DFT-LDA run on Ga7N3Sb2As2 (#1) (remark: doubtful: it includes the strain energy of another functional's geometry) finished: ΔH_mix relative to Ga7N3As4 (R3) and Ga7N3Sb4 (R3) = 16.98 meV/atom